NbFeSb [F-43m], Zr on Nb's site by the study of a defect (r2SCAN+rVV10, against HSE06's band edges) → E$_{form}$ (mid-gap Fermi level, growth conditions favoring the defect) 0.35 eV
ordered Mg$_{0.5}$Zn$_{0.5}$SiAs$_2$ [I$\bar{4}$], substitutional germanium on the arsenic site by the study of a defect (r2SCAN, against HSE06's band edges) → E$_{form}$ (mid-gap Fermi level, growth conditions favoring the defect) 1.06 eV
CsAgPSe$_3$ [P2$_1$/c], substitutional palladium on the silver site by the study of a defect (r2SCAN+rVV10, against HSE06's band edges) → E$_{form}$ (mid-gap Fermi level, growth conditions favoring the defect) 0.97 eV
hexagonal La$_2$O$_3$ [P$\bar{3}$m1], interstitial cobalt atom by the study of a defect (r2SCAN, against HSE06's band edges) → E$_{form}$ (mid-gap Fermi level, growth conditions favoring the defect) 2.53 eV, interstitial E$_f$ at E$_F$ = E$_g$/2 (elemental chemical potential) 2.53 eV
Bi2S3 [Pnma], interstitial S by the study of a defect (r2SCAN+rVV10, against HSE06's band edges) → E$_{form}$ (mid-gap Fermi level, growth conditions favoring the defect) 0.99 eV, interstitial E$_f$ at E$_F$ = E$_g$/2 (elemental chemical potential) 0.99 eV
Cd$_2$Ta$_2$O$_7$ [Fd$\bar{3}$m], interstitial zinc atom by the study of a defect (r2SCAN, against HSE06's band edges) → E$_{form}$ (mid-gap Fermi level, growth conditions favoring the defect) -0.85 eV, interstitial E$_f$ at E$_F$ = E$_g$/2 (elemental chemical potential) -1.34 eV
InAsS$_4$ [I$\bar{4}$], substitutional titanium on the indium site by the study of a defect (r2SCAN+rVV10, against HSE06's band edges) → E$_{form}$ (mid-gap Fermi level, growth conditions favoring the defect) 1.40 eV
ZnBeGe$_2$N$_4$ [I$\bar{4}$], substitutional iridium on the germanium site by the study of a defect (r2SCAN, against HSE06's band edges) → E$_{form}$ (mid-gap Fermi level, growth conditions favoring the defect) 6.16 eV, defect formation energy E$_f$ (most stable site, E$_F$ at mid-gap, growth conditions favoring the defect) 6.16 eV